Formula & Symmetry & Functional & Remark & Result \\
\hline
Ru4Al3Sn & Pmmm & PET-OMat-S (machine-learned potential) & - & arithmetic mean of the Voigt and Reuss shear moduli 95.36 GPa; Young's modulus (Voigt–Reuss–Hill average) 245.5 GPa; Poisson's ratio from the Hill-averaged bulk and shear moduli 0.287; isotropic aggregate V$_P$ 6.064 km s⁻¹; S-wave velocity of the polycrystalline material 3.311 km s⁻¹; Debye temperature Θ$_D$ from the average sound velocity 451.8 K \\
FeCd2Ag & P4/mmm & HSE06 & doubtful & arithmetic mean of the Voigt and Reuss shear moduli 35.32 GPa; Young's modulus (Voigt–Reuss–Hill average) 91.89 GPa; Poisson's ratio from the Hill-averaged bulk and shear moduli 0.301; isotropic aggregate V$_P$ 3.743 km s⁻¹; S-wave velocity of the polycrystalline material 1.997 km s⁻¹; Debye temperature Θ$_D$ from the average sound velocity 252.4 K \\
InScY$_2$N$_4$ & P4/mmm, tetragonal & PET-MAD-S 1.6 (machine-learned potential) & - & arithmetic mean of the Voigt and Reuss shear moduli 122.1 GPa; Young's modulus (Voigt–Reuss–Hill average) 294.9 GPa; elastic stiffness coefficient c$_{11}$ 323.3 GPa; elastic stiffness coefficient c$_{12}$ 93.19 GPa; elastic stiffness coefficient c$_{13}$ 87.58 GPa; elastic stiffness coefficient c$_{33}$ 332.2 GPa \\
TlK$_3$Sr$_2$O$_4$ & Cm, monoclinic & r²SCAN+D3(BJ) & - & arithmetic mean of the Voigt and Reuss shear moduli 14.07 GPa; Young's modulus (Voigt–Reuss–Hill average) 36.38 GPa; highest Γ-point phonon frequency of the simulation cell 425.4 cm^-1; ΔH$_{mix}$ relative to SrTl$_2$O$_2$ (R-3m) and SrK$_2$O$_2$ (R-3m) -95.09 meV atom⁻¹; Poisson's ratio from the Hill-averaged bulk and shear moduli 0.293; isotropic aggregate V$_P$ 3.281 km s⁻¹ \\
AlZn$_2$Ag$_4$ & Cmmm, orthorhombic & PET-OMat-S (machine-learned potential) & - & arithmetic mean of the Voigt and Reuss shear moduli 26.83 GPa; Young's modulus (Voigt–Reuss–Hill average) 72.35 GPa; Poisson's ratio from the Hill-averaged bulk and shear moduli 0.348; isotropic aggregate V$_P$ 3.805 km s⁻¹; S-wave velocity of the polycrystalline material 1.835 km s⁻¹; Debye temperature Θ$_D$ from the average sound velocity 236.4 K \\
GaB$_2$P$_3$ & P3m1, trigonal & SevenNet-0 (machine-learned potential) & - & arithmetic mean of the Voigt and Reuss shear moduli 46.86 GPa; Young's modulus (Voigt–Reuss–Hill average) 124.3 GPa; elastic stiffness coefficient c$_{11}$ 181.2 GPa; elastic stiffness coefficient c$_{12}$ 86.24 GPa; elastic stiffness coefficient c$_{13}$ 82.68 GPa; elastic stiffness coefficient c$_{33}$ 210.5 GPa \\
Sn$_2$Zn$_2$As$_3$Sb & C2, monoclinic & SG4 & - & arithmetic mean of the Voigt and Reuss shear moduli 28.12 GPa; Young's modulus (Voigt–Reuss–Hill average) 72.58 GPa; Poisson's ratio from the Hill-averaged bulk and shear moduli 0.290; isotropic aggregate V$_P$ 4.112 km s⁻¹; S-wave velocity of the polycrystalline material 2.235 km s⁻¹; Debye temperature Θ$_D$ from the average sound velocity 249.5 K \\
Sr3Zn2O5 & Immm & MACE-MPA-0 (machine-learned potential) & - & arithmetic mean of the Voigt and Reuss shear moduli 49.83 GPa; Young's modulus (Voigt–Reuss–Hill average) 127.6 GPa; highest Γ-point phonon frequency of the simulation cell 492.0 cm^-1; Poisson's ratio from the Hill-averaged bulk and shear moduli 0.281; isotropic aggregate V$_P$ 5.547 km s⁻¹; S-wave velocity of the polycrystalline material 3.063 km s⁻¹ \\
SnZnMg & P6$_3$mc, hexagonal & PET-MAD-S 1.6 (machine-learned potential) & - & arithmetic mean of the Voigt and Reuss shear moduli 24.38 GPa; Young's modulus (Voigt–Reuss–Hill average) 63.66 GPa; elastic stiffness coefficient c$_{11}$ 97.59 GPa; elastic stiffness coefficient c$_{12}$ 53.22 GPa; elastic stiffness coefficient c$_{13}$ 25.57 GPa; elastic stiffness coefficient c$_{33}$ 92.06 GPa \\
Al$_2$Pt$_2$CoLa & Cccm, orthorhombic & r2SCAN & - & arithmetic mean of the Voigt and Reuss shear moduli 75.48 GPa; Young's modulus (Voigt–Reuss–Hill average) 193.7 GPa; highest Γ-point phonon frequency of the simulation cell 413.5 cm^-1; Poisson's ratio from the Hill-averaged bulk and shear moduli 0.283; isotropic aggregate V$_P$ 4.919 km s⁻¹; S-wave velocity of the polycrystalline material 2.705 km s⁻¹ \\
YRu2Cu2C & P4/mmm & SevenNet-0 (machine-learned potential) & - & arithmetic mean of the Voigt and Reuss shear moduli 28.70 GPa; Young's modulus (Voigt–Reuss–Hill average) 81.13 GPa; elastic stiffness coefficient c$_{11}$ 276.1 GPa; elastic stiffness coefficient c$_{12}$ 109.0 GPa; elastic stiffness coefficient c$_{13}$ 112.0 GPa; elastic stiffness coefficient c$_{33}$ 204.3 GPa \\
Be$_4$ZnSSe$_4$ & I-4m2, tetragonal & PET-MAD-S 1.6 (machine-learned potential) & - & arithmetic mean of the Voigt and Reuss shear moduli 51.28 GPa; Young's modulus (Voigt–Reuss–Hill average) 125.8 GPa; elastic stiffness coefficient c$_{11}$ 152.2 GPa; elastic stiffness coefficient c$_{12}$ 22.72 GPa; elastic stiffness coefficient c$_{13}$ 53.35 GPa; elastic stiffness coefficient c$_{33}$ 125.6 GPa \\
RuPdF$_6$ & R-3, rhombohedral & SevenNet-0 (machine-learned potential) & - & arithmetic mean of the Voigt and Reuss shear moduli 14.30 GPa; Young's modulus (Voigt–Reuss–Hill average) 33.51 GPa; elastic stiffness coefficient c$_{11}$ 29.49 GPa; elastic stiffness coefficient c$_{12}$ -0.70 GPa; elastic stiffness coefficient c$_{13}$ 17.72 GPa; elastic stiffness coefficient c$_{33}$ 51.08 GPa \\
Zn$_7$MgS$_4$O$_4$ & Cm, monoclinic & PBEsol & - & arithmetic mean of the Voigt and Reuss shear moduli 33.88 GPa; Young's modulus (Voigt–Reuss–Hill average) 91.28 GPa; highest Γ-point phonon frequency of the simulation cell 552.4 cm^-1; ΔH$_{mix}$ relative to MgZn$_7$O$_8$ (P3m1) and MgZn$_7$S$_8$ (P3m1) 65.88 meV atom⁻¹; Poisson's ratio from the Hill-averaged bulk and shear moduli 0.347; isotropic aggregate V$_P$ 5.614 km s⁻¹ \\
VAu & P4/mmm & MACE-MPA-0 (machine-learned potential) & - & arithmetic mean of the Voigt and Reuss shear moduli 67.28 GPa; Young's modulus (Voigt–Reuss–Hill average) 176.9 GPa; elastic stiffness coefficient c$_{11}$ 249.2 GPa; elastic stiffness coefficient c$_{12}$ 90.04 GPa; elastic stiffness coefficient c$_{13}$ 128.3 GPa; elastic stiffness coefficient c$_{33}$ 243.9 GPa \\
AgCoNb & P6$_3$/mmc, hexagonal & MACE-MPA-0 (machine-learned potential) & - & arithmetic mean of the Voigt and Reuss shear moduli 24.81 GPa; Young's modulus (Voigt–Reuss–Hill average) 71.01 GPa; elastic stiffness coefficient c$_{11}$ 217.7 GPa; elastic stiffness coefficient c$_{12}$ 192.7 GPa; elastic stiffness coefficient c$_{13}$ 98.88 GPa; elastic stiffness coefficient c$_{33}$ 327.2 GPa \\
AuBa$_2$O$_2$F & R-3m, rhombohedral & PBEsol & - & arithmetic mean of the Voigt and Reuss shear moduli 11.07 GPa; Young's modulus (Voigt–Reuss–Hill average) 30.85 GPa; elastic stiffness coefficient c$_{11}$ 81.09 GPa; elastic stiffness coefficient c$_{12}$ 57.09 GPa; elastic stiffness coefficient c$_{13}$ 39.57 GPa \\
InTlCa$_2$Br$_5$Cl & P1, triclinic & MACE-MPA-0 (machine-learned potential) & - & arithmetic mean of the Voigt and Reuss shear moduli 7.53 GPa; Young's modulus (Voigt–Reuss–Hill average) 19.89 GPa; Poisson's ratio from the Hill-averaged bulk and shear moduli 0.320; isotropic aggregate V$_P$ 2.695 km s⁻¹; S-wave velocity of the polycrystalline material 1.387 km s⁻¹; Debye temperature Θ$_D$ from the average sound velocity 140.8 K \\
Cd$_5$Mg$_3$S$_5$Te$_3$ & P3m1, trigonal & PET-OMat-S (machine-learned potential) & - & arithmetic mean of the Voigt and Reuss shear moduli 13.89 GPa; Young's modulus (Voigt–Reuss–Hill average) 37.69 GPa; elastic stiffness coefficient c$_{11}$ 63.41 GPa; elastic stiffness coefficient c$_{12}$ 35.39 GPa; elastic stiffness coefficient c$_{13}$ 31.82 GPa; elastic stiffness coefficient c$_{33}$ 70.54 GPa \\
ScInAuAl & Pmmm & PET-MAD-S 1.6 (machine-learned potential) & - & arithmetic mean of the Voigt and Reuss shear moduli 42.45 GPa; Young's modulus (Voigt–Reuss–Hill average) 109.1 GPa; Poisson's ratio from the Hill-averaged bulk and shear moduli 0.285; isotropic aggregate V$_P$ 4.093 km s⁻¹; S-wave velocity of the polycrystalline material 2.246 km s⁻¹; Debye temperature Θ$_D$ from the average sound velocity 279.7 K \\
Hf2Ru6B & Fm-3m & SevenNet-0 (machine-learned potential) & - & arithmetic mean of the Voigt and Reuss shear moduli 53.10 GPa; Young's modulus (Voigt–Reuss–Hill average) 148.2 GPa; elastic stiffness coefficient c$_{11}$ 305.8 GPa; elastic stiffness coefficient c$_{12}$ 201.6 GPa; elastic stiffness coefficient c$_{44}$ 53.77 GPa; Poisson's ratio from the Hill-averaged bulk and shear moduli 0.396 \\
AlSc$_2$N$_3$ & P-3m1, trigonal & PET-OMAD-S (machine-learned potential) & - & arithmetic mean of the Voigt and Reuss shear moduli 148.1 GPa; Young's modulus (Voigt–Reuss–Hill average) 363.2 GPa; elastic stiffness coefficient c$_{11}$ 435.6 GPa; elastic stiffness coefficient c$_{12}$ 121.9 GPa; elastic stiffness coefficient c$_{13}$ 104.6 GPa; elastic stiffness coefficient c$_{33}$ 458.3 GPa \\
InScCO & P6$_3$mc, hexagonal & MACE-MPA-0 (machine-learned potential) & - & arithmetic mean of the Voigt and Reuss shear moduli 46.04 GPa; Young's modulus (Voigt–Reuss–Hill average) 121.2 GPa; elastic stiffness coefficient c$_{11}$ 208.2 GPa; elastic stiffness coefficient c$_{12}$ 81.56 GPa; elastic stiffness coefficient c$_{13}$ 59.02 GPa; elastic stiffness coefficient c$_{33}$ 178.8 GPa \\
SiGeC$_2$ & P-4m2, tetragonal & r2SCAN & - & arithmetic mean of the Voigt and Reuss shear moduli 180.4 GPa; Young's modulus (Voigt–Reuss–Hill average) 420.2 GPa; highest Γ-point phonon frequency of the simulation cell 807.0 cm^-1; ΔH$_{mix}$ relative to SiC (F-43m) and GeC (F-43m) 7.457 meV atom⁻¹; Poisson's ratio from the Hill-averaged bulk and shear moduli 0.164; isotropic aggregate V$_P$ 9.814 km s⁻¹ \\
AgZnInSeS2 & P1 & PBEsol & doubtful: it relaxed to a cell whose proportions differ from the given one's by over 8% & arithmetic mean of the Voigt and Reuss shear moduli 19.94 GPa; Young's modulus (Voigt–Reuss–Hill average) 54.11 GPa; highest Γ-point phonon frequency of the simulation cell 336.9 cm^-1; ΔH$_{mix}$ relative to AgZnInS$_3$ (Cm) and AgZnInSe$_3$ (Cm) 3.785 meV atom⁻¹; Poisson's ratio from the Hill-averaged bulk and shear moduli 0.357; isotropic aggregate V$_P$ 4.174 km s⁻¹ \\
Ti$_3$TeO$_5$ & P31m, trigonal & SevenNet-0+D3(BJ) (machine-learned potential) & - & arithmetic mean of the Voigt and Reuss shear moduli 16.15 GPa; Young's modulus (Voigt–Reuss–Hill average) 42.85 GPa; elastic stiffness coefficient c$_{11}$ 164.0 GPa; elastic stiffness coefficient c$_{12}$ 60.50 GPa; elastic stiffness coefficient c$_{13}$ 10.18 GPa; elastic stiffness coefficient c$_{33}$ 27.66 GPa \\
Ir$_2$CoV$_3$ & C2/m, monoclinic & MACE-MPA-0 (machine-learned potential) & - & arithmetic mean of the Voigt and Reuss shear moduli 97.42 GPa; Young's modulus (Voigt–Reuss–Hill average) 257.8 GPa; highest Γ-point phonon frequency of the simulation cell 238.2 cm^-1; Poisson's ratio from the Hill-averaged bulk and shear moduli 0.323; isotropic aggregate V$_P$ 5.449 km s⁻¹; S-wave velocity of the polycrystalline material 2.787 km s⁻¹ \\
SnIrTe & P2$_1$/c, monoclinic & SevenNet-0+D3(BJ) (machine-learned potential) & - & arithmetic mean of the Voigt and Reuss shear moduli 28.78 GPa; Young's modulus (Voigt–Reuss–Hill average) 79.50 GPa; Poisson's ratio from the Hill-averaged bulk and shear moduli 0.381; isotropic aggregate V$_P$ 3.696 km s⁻¹; S-wave velocity of the polycrystalline material 1.618 km s⁻¹; Debye temperature Θ$_D$ from the average sound velocity 193.9 K \\
Cu$_2$RhMg & I-4m2, tetragonal & PET-OMAD-S (machine-learned potential) & - & arithmetic mean of the Voigt and Reuss shear moduli 48.09 GPa; Young's modulus (Voigt–Reuss–Hill average) 129.0 GPa; elastic stiffness coefficient c$_{11}$ 172.7 GPa; elastic stiffness coefficient c$_{12}$ 112.3 GPa; elastic stiffness coefficient c$_{13}$ 123.7 GPa; elastic stiffness coefficient c$_{33}$ 157.6 GPa \\
AlSr$_2$O$_3$H & I4mm, tetragonal & SevenNet-0 (machine-learned potential) & - & arithmetic mean of the Voigt and Reuss shear moduli 49.79 GPa; Young's modulus (Voigt–Reuss–Hill average) 125.4 GPa; elastic stiffness coefficient c$_{11}$ 157.3 GPa; elastic stiffness coefficient c$_{12}$ 77.36 GPa; elastic stiffness coefficient c$_{13}$ 54.07 GPa; elastic stiffness coefficient c$_{33}$ 113.0 GPa \\
Rb2SeO2F4 & I4/mmm & SevenNet-0 (machine-learned potential) & - & arithmetic mean of the Voigt and Reuss shear moduli 8.28 GPa; Young's modulus (Voigt–Reuss–Hill average) 21.32 GPa; Poisson's ratio from the Hill-averaged bulk and shear moduli 0.288; isotropic aggregate V$_P$ 2.813 km s⁻¹; S-wave velocity of the polycrystalline material 1.534 km s⁻¹; Debye temperature Θ$_D$ from the average sound velocity 191.7 K \\
Hf2ZrTiN4 & Pmmm & SevenNet-l3i5 (machine-learned potential) & - & arithmetic mean of the Voigt and Reuss shear moduli 124.4 GPa; Young's modulus (Voigt–Reuss–Hill average) 321.3 GPa; Poisson's ratio from the Hill-averaged bulk and shear moduli 0.291; isotropic aggregate V$_P$ 6.471 km s⁻¹; S-wave velocity of the polycrystalline material 3.510 km s⁻¹; Debye temperature Θ$_D$ from the average sound velocity 518.9 K \\